First-principles data

hexagonal TiZrCSe [P6$_{3}$mc, hexagonal]; HSE06; density of states N(E) averaged over approximately E$_{F}$ ± 0.4 eV 0.214 states/eV per atom
D019 InNi$_{3}$, titanium-for-indium substitution (Ti$_{In}$), on 1 of 6 sublattice sites; PBEsol; density of states N(E) averaged over approximately E$_{F}$ ± 0.4 eV 1.151 states/eV per atom; spin polarization near E$_{F}$ -9.53 %; M$_{tot}$ per cell 1.465 μ_B; max. atomic spin moment m$_{s}$ 0.097 μ_B
monoclinic MoCrY$_{2}$CSi$_{2}$ [Cm, monoclinic], vanadium-for-chromium substitution, on 1 of 4 sublattice sites; PBEsol; density of states N(E) averaged over approximately E$_{F}$ ± 0.4 eV 0.409 states/eV per atom
trigonal PdZrAs [P31m, trigonal], titanium-for-zirconium substitution (Ti$_{Zr}$), on 1 of 9 sublattice sites; r2SCAN-L; density of states N(E) averaged over approximately E$_{F}$ ± 0.4 eV 0.641 states/eV per atom
tetragonal ZrTiCrN$_{3}$ [I4mm, tetragonal], neutral chromium on the zirconium site (Cr$_{Zr}$), 30 atoms/cell; r²SCAN; density of states N(E) averaged over approximately E$_{F}$ ± 0.4 eV 0.361 states/eV per atom; spin polarization near E$_{F}$ -2.94 %; M$_{tot}$ per cell 14.62 μ_B; max. atomic spin moment m$_{s}$ 2.663 μ_B
La2AgAl7 [P4mm]; vdW-DF-cx; density of states N(E) averaged over approximately E$_{F}$ ± 0.4 eV 0.393 states/eV per atom
tetragonal Pd$_{6}$FeW [P4/mmm, tetragonal], neutral vacancy on the palladium sublattice (V$_{Pd}$) (next to 4 Fe and 8 Pd), 32 atoms/cell; r²SCAN; density of states N(E) averaged over approximately E$_{F}$ ± 0.4 eV 0.665 states/eV per atom; spin polarization near E$_{F}$ -23.73 %; M$_{tot}$ per cell 17.4 μ_B; max. atomic spin moment m$_{s}$ 3.533 μ_B
tetragonal NiPtY$_{2}$C [P4/mmm, tetragonal], neutral vacancy on the nickel sublattice (V$_{Ni}$), 30 atoms/cell; PBEsol; density of states N(E) averaged over approximately E$_{F}$ ± 0.4 eV 0.545 states/eV per atom
hexagonal Ni$_{6}$ZrSi$_{4}$ [P$\bar{6}$m2, hexagonal], aluminum-for-silicon substitution (Al$_{Si}$) (6-fold site), on 1 of 12 sublattice sites; LDA; density of states N(E) averaged over approximately E$_{F}$ ± 0.4 eV 0.513 states/eV per atom
orthorhombic GaIn$_{3}$N$_{2}$As$_{2}$ [Amm2, orthorhombic], neutral vacancy on the arsenic sublattice (V$_{As}$), 32 atoms/cell; r²SCAN; density of states N(E) averaged over approximately E$_{F}$ ± 0.4 eV 0.181 states/eV per atom
rhombohedral ZnCu$_{2}$IrSc$_{4}$ [R$\bar{3}$m, rhombohedral], neutral vacancy on the zinc sublattice (V$_{Zn}$), 32 atoms/cell; BEEF-vdW; density of states N(E) averaged over approximately E$_{F}$ ± 0.4 eV 0.768 states/eV per atom
hexagonal InMg$_{3}$ [P6$_{3}$/mmc, hexagonal], germanium-for-indium substitution (Ge$_{In}$), on 1 of 12 sublattice sites; PBEsol; density of states N(E) averaged over approximately E$_{F}$ ± 0.4 eV 0.431 states/eV per atom
Zr3Ni8Al [Cm], neutral Ni vacancy (site 1 of 4), 36-atom cell; r2SCAN+rVV10; density of states N(E) averaged over approximately E$_{F}$ ± 0.4 eV 0.731 states/eV per atom
triclinic Nb$_{2}$Y$_{2}$C$_{3}$ [P$\bar{1}$, triclinic]; HSE06; density of states N(E) averaged over approximately E$_{F}$ ± 0.4 eV 0.332 states/eV per atom
Nb5Ge2Sb [I4/mcm]; r2SCAN+SOC; density of states N(E) averaged over approximately E$_{F}$ ± 0.4 eV 0.534 states/eV per atom
tetragonal ruthenium(IV) oxide [P4$_{2}$/mnm, tetragonal]; PBEsol; density of states N(E) averaged over approximately E$_{F}$ ± 0.4 eV 0.680 states/eV per atom; shear modulus (VRH average) 97.88 GPa; Young's modulus E in the Hill approximation 263.5 GPa; elastic constant C$_{11}$ 314.6 GPa; elastic constant C$_{12}$ 269.7 GPa; elastic constant C$_{13}$ 216.7 GPa
trigonal NbTi$_{5}$CN$_{5}$ [P3m1, trigonal], neutral vacancy on the titanium sublattice (V$_{Ti}$) (site 5 of 5), 48 atoms/cell; r²SCAN; density of states N(E) averaged over approximately E$_{F}$ ± 0.4 eV 0.341 states/eV per atom
tetragonal W$_{4}$VTa [P4/mmm, tetragonal]; r²SCAN; density of states N(E) averaged over approximately E$_{F}$ ± 0.4 eV 0.483 states/eV per atom
HfWSi [Pnma]; OFR2; density of states N(E) averaged over approximately E$_{F}$ ± 0.4 eV 0.393 states/eV per atom
trigonal NbAlCN [P3m1, trigonal], neutral aluminum on the carbon site (Al$_{C}$), 36 atoms/cell; r2SCAN+SOC; density of states N(E) averaged over approximately E$_{F}$ ± 0.4 eV 0.369 states/eV per atom
orthorhombic ZrHf$_{2}$N [Pnna, orthorhombic]; HSE06; density of states N(E) averaged over approximately E$_{F}$ ± 0.4 eV 0.397 states/eV per atom
trigonal Hf$_{4}$S$_{2}$Se$_{5}$Te [P3m1, trigonal], neutral selenium on the sulfur site (Se$_{S}$) (site 2 of 2), 48 atoms/cell; r2SCAN+D3(BJ); density of states N(E) averaged over approximately E$_{F}$ ± 0.4 eV 0.135 states/eV per atom
YPd2Sn [P63/mmc], neutral Sn-on-Y antisite, 32-atom cell; r²SCAN; density of states N(E) averaged over approximately E$_{F}$ ± 0.4 eV 0.416 states/eV per atom
tetragonal Ga$_{7}$InBa$_{2}$ [P$\bar{4}$m2, tetragonal], neutral indium on the gallium site (In$_{Ga}$) (site 2 of 5), 30 atoms/cell; r²SCAN; density of states N(E) averaged over approximately E$_{F}$ ± 0.4 eV 0.253 states/eV per atom
L12 Ir$_{3}$Ti [Pm$\bar{3}$m, cubic], cadmium-for-iridium substitution (Cd$_{Ir}$), on 1 of 24 sublattice sites; HSE06; density of states N(E) averaged over approximately E$_{F}$ ± 0.4 eV 0.474 states/eV per atom
tetragonal Ga$_{2}$ZnSc$_{3}$ [P4/mmm, tetragonal]; MS-B86bl; density of states N(E) averaged over approximately E$_{F}$ ± 0.4 eV 0.558 states/eV per atom
orthorhombic Ga$_{3}$PdPt$_{4}$La$_{2}$ [C222, orthorhombic], tin-for-gallium substitution (Sn$_{Ga}$) (8-fold site), on 1 of 9 sublattice sites; HSEsol; density of states N(E) averaged over approximately E$_{F}$ ± 0.4 eV 0.370 states/eV per atom
hexagonal Pt$_{2}$Ca [P6$_{3}$/mmc, hexagonal], neutral calcium on the platinum site (Ca$_{Pt}$) (site 1 of 2), 36 atoms/cell; r²SCAN; density of states N(E) averaged over approximately E$_{F}$ ± 0.4 eV 0.483 states/eV per atom
Rh2PtSn [P4/mmm]; r2SCAN+SOC; density of states N(E) averaged over approximately E$_{F}$ ± 0.4 eV 0.780 states/eV per atom
tetragonal In$_{3}$PtMg$_{12}$ [P4/mmm, tetragonal], mercury-for-indium substitution (Hg$_{In}$) (site 2 of 2), on 1 of 6 sublattice sites; HSE06; density of states N(E) averaged over approximately E$_{F}$ ± 0.4 eV 0.362 states/eV per atom
L10 CuAu [P4/mmm, tetragonal], silver-for-gold substitution (Ag$_{Au}$), on 1 of 16 sublattice sites; TASK; density of states N(E) averaged over approximately E$_{F}$ ± 0.4 eV 0.243 states/eV per atom
tetragonal Al$_{2}$Ru$_{3}$Mo [P4/mmm, tetragonal], nickel-for-aluminum substitution (Ni$_{Al}$), on 1 of 8 sublattice sites; HSE06; density of states N(E) averaged over approximately E$_{F}$ ± 0.4 eV 0.510 states/eV per atom